r²SCAN predicts that WSr3N4 (C2/c, #15) has a DOS effective mass m_d* of the conduction band of 0.89 m_e, an electron effective density of states (Nc) at room temperature of 2.1e+19 per cm³, an energy difference between the first and second conduction bands of 0.44 eV, an effective mass of a hole (m*_h) of 13 m_e, a hole DOS effective mass of 11 m_e and a 300 K effective density of valence-band states N_V of 9.1e+20 per cm³.
r²SCAN predicts that CsClF6 (R-3m, #166) has a DOS effective mass m_d* of the conduction band of 5.0 m_e, an electron effective density of states (Nc) at room temperature of 2.8e+20 per cm³, an energy difference between the first and second conduction bands of 0.09 eV, an effective mass of a hole (m*_h) of 8.5 m_e, a hole DOS effective mass of 21 m_e and a 300 K effective density of valence-band states N_V of 2.4e+21 per cm³.